Task: estimate the scalar-relativistic CCSD(T) result for the Fe–Tc pair (neutral atoms, isolated) (state: lowest found, energy reference: free atoms) (remark: not checked against measurements).
Answer: interaction energy (0.3 Å apart) 7324.1 eV, interaction energy (0.35 Å apart) 4900.3 eV, interaction energy (0.4 Å apart) 3415.0 eV, interaction energy (0.45 Å apart) 2437.8 eV, interaction energy (0.5 Å apart) 1783.4 eV and interaction energy (0.6 Å apart) 990.4 eV

Q: What does r2SCAN+rVV10 give for Ag single atom on free-standing 1L h-BN with a four-atom vacancy cluster (one N plus three neighbours) whose 6 rim atoms are substituted by O (at the saddle point for penetration through the sheet)?
A: The distance from the sheet's mid-plane is 0.00 Å, the Bader charge of Ag is 0.25 e, the Hirshfeld moment of Ag is 0.46 μB, the net spin moment is 1 μB, the shortest Ag-O distance is 2.58 Å and the shortest Ag-B distance is 2.96 Å.